Formula & Symmetry & Method & Result \\
\hline
In$_{12}$AgCa$_{4}$ & Im-3m & r2SCAN & electrons per atom (filled shells, Ag 4d) 9.7; band centre from the Fermi level (filled shells, Ag 4d) -5.50 eV; electrons per atom (filled shells, In 5s) 1.3; band centre from the Fermi level (filled shells, In 5s) -5.19 eV; electrons per atom (filled shells, In 5p) 2.2; band centre from the Fermi level (filled shells, In 5p) -2.74 eV \\
C$_{3}$H$_{12}$N$_{12}$O$_{2}$ & P-1 & r2SCAN+rVV10 & electrons per atom (filled shells, N 2p) 3.3; band centre from the valence band top (filled shells, N 2p) -4.59 eV \\
monoclinic Rb2CaPbCl6 & #14 & r2SCAN+rVV10 & electrons per atom (filled shells, Rb 4p) 6.0; band centre from the valence band top (filled shells, Rb 4p) -8.86 eV; electrons per atom (filled shells, Pb 6s) 2.0; band centre from the valence band top (filled shells, Pb 6s) -5.55 eV; electrons per atom (filled shells, Pb 6p) 1.2; electrons per atom (filled shells, Cl 3p) 5.7 \\
Zn$_{7}$Ni$_{4}$La$_{3}$ & C2/m & r2SCAN & electrons per atom (filled shells, La 5d) 2.9; band centre from the Fermi level (filled shells, La 5d) -2.42 eV; electrons per atom (filled shells, La 4f) 0.2; band centre from the Fermi level (filled shells, La 4f) -1.52 eV; electrons per atom (filled shells, Ni 3d) 9.0; band centre from the Fermi level (filled shells, Ni 3d) -1.68 eV \\
InPd$_{3}$O$_{6}$ & Cmmm & r2SCAN & electrons per atom (filled shells, Pd 4d) 8.2; band centre from the Fermi level (filled shells, Pd 4d) -3.91 eV; electrons per atom (filled shells, In 5s) 0.6; band centre from the Fermi level (filled shells, In 5s) -6.10 eV; electrons per atom (filled shells, In 5p) 0.7; band centre from the Fermi level (filled shells, In 5p) -5.15 eV \\
CaAlAs & Cmcm & r2SCAN & electrons per atom (filled shells, Al 3p) 2.1; electrons per atom (filled shells, As 4s) 1.6; band centre from the Fermi level (filled shells, As 4s) -11.41 eV; electrons per atom (filled shells, As 4p) 4.5; band centre from the Fermi level (filled shells, As 4p) -3.08 eV \\
monoclinic InSe & - & r2SCAN+rVV10 & electrons per atom (filled shells, In 5s) 1.1; band centre from the valence band top (filled shells, In 5s) -5.20 eV; electrons per atom (filled shells, In 5p) 1.6; electrons per atom (filled shells, Se 4p) 4.5; band centre from the valence band top (filled shells, Se 4p) -2.54 eV \\
Pd15Cu4Au & P4/mmm & r2SCAN & electrons per atom (filled shells, Pd 4d) 9.3; band centre from the Fermi level (filled shells, Pd 4d) -2.59 eV; electrons per atom (filled shells, Cu 3d) 9.8; band centre from the Fermi level (filled shells, Cu 3d) -2.02 eV; electrons per atom (filled shells, Au 5d) 9.7; band centre from the Fermi level (filled shells, Au 5d) -4.11 eV \\
InNb$_{4}$C$_{2}$P & P-6m2 & r2SCAN & electrons per atom (filled shells, C 2p) 3.2; band centre from the Fermi level (filled shells, C 2p) -4.73 eV; electrons per atom (filled shells, P 3p) 3.6; band centre from the Fermi level (filled shells, P 3p) -4.28 eV \\
AuPt$_{2}$Fe & R-3m & r2SCAN & electrons per atom (filled shells, Fe 3d) 6.5; band centre from the Fermi level (filled shells, Fe 3d) -3.54 eV; electrons per atom (filled shells, Pt 5d) 9.0; band centre from the Fermi level (filled shells, Pt 5d) -3.52 eV; electrons per atom (filled shells, Au 5d) 9.7; band centre from the Fermi level (filled shells, Au 5d) -4.49 eV \\
GaTa$_{2}$C & R3m & r2SCAN & electrons per atom (filled shells, Ta 5d) 3.9; band centre from the Fermi level (filled shells, Ta 5d) -3.68 eV; electrons per atom (filled shells, Ga 4s) 1.1; band centre from the Fermi level (filled shells, Ga 4s) -6.89 eV; electrons per atom (filled shells, Ga 4p) 2.2; band centre from the Fermi level (filled shells, Ga 4p) -3.58 eV \\
Zn$_{9}$Ir$_{4}$Zr$_{11}$ & Cmmm & r2SCAN & electrons per atom (filled shells, Zr 4d) 3.3; band centre from the Fermi level (filled shells, Zr 4d) -2.15 eV; electrons per atom (filled shells, Ir 5d) 8.0; band centre from the Fermi level (filled shells, Ir 5d) -3.40 eV; electrons per atom (filled shells, Zn 3d) 9.9; band centre from the Fermi level (filled shells, Zn 3d) -7.19 eV \\
OsGdSr$_{2}$O$_{6}$ & P2$_{1}$/c & r2SCAN & electrons per atom (filled shells, O 2p) 5.0; band centre from the valence band top (filled shells, O 2p) -3.44 eV \\
Cs2TaI2Br4 & I4/mmm & r2SCAN+rVV10 & electrons per atom (filled shells, Cs 5p) 6.0; band centre from the valence band top (filled shells, Cs 5p) -8.95 eV; electrons per atom (filled shells, Ta 5d) 3.5; electrons per atom (filled shells, I 5p) 5.4; band centre from the valence band top (filled shells, I 5p) -3.01 eV; electrons per atom (filled shells, Br 4p) 5.4 \\
C16H18Br2Sn & P21 & r2SCAN+rVV10 & electrons per atom (filled shells, Br 4p) 5.4; band centre from the valence band top (filled shells, Br 4p) -1.46 eV \\
CsUO$_{11}$N$_{3}$ & R-3c & r2SCAN & electrons per atom (filled shells, Cs 5p) 6.0; band centre from the valence band top (filled shells, Cs 5p) -4.82 eV; electrons per atom (filled shells, U 6d) 1.7; band centre from the valence band top (filled shells, U 6d) -3.07 eV; electrons per atom (filled shells, U 5f) 2.6; band centre from the valence band top (filled shells, U 5f) -1.14 eV \\